Simulation summary

Task: estimate the DFT (r2SCAN) result for FeCuP (iron copper phosphide) [P4/nmm].
Answer: plasma frequency ωp 1.90 eV, root-mean-square Fermi velocity 2.86 ×10⁵ m/s, interconnect figure of merit ρλ 43.2 ×10⁻¹⁶ Ω m², minimum plasma frequency 1.26 eV, maximum plasma energy ħω_p 2.14 eV and resistivity–mean free path product along the best axis 34.7 ×10⁻¹⁶ Ω m²

Task: estimate the DFT (r2SCAN) result for Hf2Zr3Si4 [P21/c].
Answer: smallest silicon–silicon separation d_min 2.44 Å, closest Zr–Si contact distance 2.63 Å and closest Hf–Si contact distance 2.76 Å

Q: What does DFT (r2SCAN) give for Ba2Au4AlGe3 (barium gold aluminum germanide) [P-4m2]?
A: The B0 is 73 GPa.

Task: estimate the hybrid DFT (HSE06) result for Ni6Sr3As2P4 [Immm].
Answer: computed VBM–CBM gap 0.0 eV

Task: estimate the r2SCAN+rVV10 result for TlLa2AgS4 (thallium lanthanum silver sulfide) [Cmcm].
Answer: E above hull 29 meV atom⁻¹, cohesive energy of the solid 4.96 eV atom⁻¹, density ρ 5.60 g/cm3 and formation energy per atom including spin-orbit coupling -1.652 eV atom⁻¹

Task: estimate the r2SCAN+rVV10 result for Cs5SrBr6 (cesium strontium bromide) [C2/m].
Answer: closest Sr–Br contact distance 3.10 Å and closest Cs–Br contact distance 3.59 Å

Q: What does DFT (r2SCAN) give for MgAuAs (magnesium gold arsenide) [F-43m]?
A: The real part ε1 of the complex permittivity for 633 nm light is 7.9 and the imaginary part of the relative permittivity at 633 nm is 9.1.

Task: estimate the DFT (r2SCAN) result for Heusler GaTiCo2.
Answer: ε2^inter(0.5 eV) 13, ε2^inter(0.75 eV) 12, ε2^inter(1 eV) 13, ε2^inter(1.25 eV) 13, ε2^inter(1.5 eV) 15 and ε2^inter(2 eV) 21

Q: What does DFT (r2SCAN) give for YPtGa4 [Cmcm]?
A: The electric field gradient Vzz at Y is 5.60 ×10²¹ V/m² and the EFG asymmetry (Y) is 0.50.

Q: What does DFT (r2SCAN) give for intermetallic Rh4PdAl5 [P4/mmm]?
A: The plasma frequency ωp is 4.29 eV, the root-mean-square Fermi velocity is 6.19 ×10⁵ m/s, the interconnect figure of merit ρλ is 18.6 ×10⁻¹⁶ Ω m², the minimum plasma frequency is 4.09 eV, the maximum plasma energy ħω_p is 4.67 eV and the resistivity–mean free path product along the best axis is 18.0 ×10⁻¹⁶ Ω m².

Task: estimate the DFT (r2SCAN) result for intermetallic Y3Zr4 [P63/m] (remark: metallic, and in good metals electrons carry most of the heat).
Answer: K/μ 2.00, longitudinal sound velocity vL 4.40 km/s, transverse elastic wave velocity vt 2.41 km/s, mean acoustic wave velocity 2.69 km/s, Debye temperature θD 266 K and κ_min 0.57 W m-1 K-1

Q: What does DFT (r2SCAN) give for K2RuO6H6 [P-1]?
A: The closest O–H contact distance is 0.98 Å, the closest Ru–O contact distance is 1.99 Å and the closest K–O contact distance is 2.71 Å.